Calculated properties

Q: What does ωB97M-V//ωB97X-D3(BJ) give for the gas-phase dissociation InEt2⁺ → InEt + C2H5⁺ (remark: not checked against measurements)?
A: The dissociation energy at 0 K is 3.24 eV.

Task: estimate the HSE06 result for a pair made of C at an interstitial site and substitutional Sn in Si (elemental silicon) (charge -1, spin 1/2, about Cs symmetry, nucleus: Si with 4 Si at 2.35 to 2.36 Å, 4.17 Å from the atom with the most spin) (remark: probably depends on the cell's size).
Answer: net spin on the atom (in its Voronoi cell) 0.002 electrons, net s spin on the atom (in its PAW sphere) 0.002 electrons and net p spin on the atom (in its PAW sphere) -0.001 electrons

Task: estimate the G0W0 from r²SCAN + r²SCAN relaxation energies result for Al at an interstitial site in beta-trisilicon tetranitride (remark: a lower state may be missing; a charge may not be stable; the host's gap may be too narrow; not converged with the cell's size; not checked against measurements).
Answer: transition level above valence band (+2/+1) 1.66 eV

Q: What does PBEsol give for Mo at the (10-12)[1-210] symmetric tilt grain boundary in hcp Ru (one solute atom per 0.69 nm²) (remark: only its sign in r2SCAN was checked against measurements)?
A: The Rice-Wang change in the work of separation per solute atom (negative if embrittling) (solute at its most stable site on either fracture surface) is -0.05 eV.

Task: estimate the PBEsol on r²SCAN+rVV10 geometries result for a freestanding HfO2 membrane with (110) faces and 6 cation layers, derived from the tetragonal P42/nmc polymorph (indexed with a = 3.6 Å, b = 3.6 Å, c = 5.2 Å, 1 × (O → 2 F) per 26 Å² surface cell on each side) (remark: not checked against measurements; it may have no barrier to the lower form; the bare film was held to its symmetry; only metastable).
Answer: energy change from the bare film (per O replaced by 2 F, taking up HF and giving off H2O, negative if favorable) -2.498 eV

Q: What does transition-state theory on CCSD(T)//PBE0-D3(BJ) with Lindemann falloff give for the gas-phase reaction SiH3OCH(CH2N(CH3)2)(CH3) → SiHOCH(CH2N(CH3)2)(CH3) + H2 (remark: the same calculation in ωB97M-V missed its lab check on main-group rates)?
A: The log10 of the rate constant in s⁻¹ (300 °C, in 100 Pa of N2) is -10.6.

Task: estimate the optB88-vdW//rev-vdW-DF2 result for the reaction CH3N* → CH3* + N* on Si-terminated NiSi2(111) (remark: not checked against measurements).
Answer: reaction energy (each species adsorbed separately) -0.25 eV

Q: What does HSE06 ΔSCF on r²SCAN geometries give for a Zn atom (with a share of the trapped electrons; neighbours O at 2.01, 2.02 and 2.04 Å; nearest metal In at 2.65 Å; 1.52 Å from the defect) at an O vacancy (charge 0; the missing O was bonded to 2 In, 1 Ga and 1 Zn; nearest metals Zn at 1.5 Å, In at 1.9 Å, Ga at 2.1 Å, In at 3.0 Å and Ga at 3.6 Å) in amorphous InGaZnO4 (cooled at 3 K/ps) (remark: not checked against measurements; a learned potential made the glass; includes a lasting rearrangement of the glass)?
A: The core-level Zn 2p binding-energy shift (relative to its element's mean in the defect-free film) is -0.06 eV.

Q: What does RPBE on rescaled PBEsol geometries give for the step along [011] on the (100) surface of Rh (space group Fm-3m) (unreconstructed, one layer high, from the vicinal (5 -1 1) surface with terraces 6.7 Å wide) (remark: the same calculation in r2SCAN+rVV10 missed its lab check)?
A: The step formation energy per period is 163 meV and the step formation energy per length is 59.9 meV/Å.

Q: What does PBE0-D3(BJ)//ωB97X-D3(BJ) give for the gas-phase dissociative electron attachment e⁻ + SiH(NEt2)2 → SiH(NEt2)⁻ + NEt2 (remark: not checked against measurements)?
A: The thermochemical threshold energy at 0 K is 2.01 eV.

Q: What does PBEsol give for polar orthorhombic (Pca21) ZrO2 with Y on 3.12% of the cation sites, Sc on 3.12% of the cation sites and compensating vacancies on 1.56% of the O sites (stress-free, one quasi-random Zr30YScO63 cell, uniform polarization reversal with the polar and spacer layers swapping roles) (remark: the same calculation in r2SCAN+rVV10 missed its lab check; real films switch at far lower fields)?
A: The intrinsic coercive field from the path's steepest slope (forward) is 8.4 MV/cm and the intrinsic coercive field from the path's steepest slope (backward) is 6.1 MV/cm.

Q: What does ωB97M-V/SMD//B3LYP-D4 with no outer waters give for [AsO2(HO2)2]⁻ in aqueous solution (distorted tetrahedral, singlet, ligand bound by 2 O, protonated at O ×2; ligand, in any protonation state: peroxide)?
A: The intrinsic atomic orbital charge on As is 2.09 e, the mean intrinsic atomic orbital charge per HO2 ligand is -0.49 e, the mean intrinsic atomic orbital charge per oxo ligand is -1.06 e and the intrinsic atomic orbital charge on the most positive H is 0.425 e.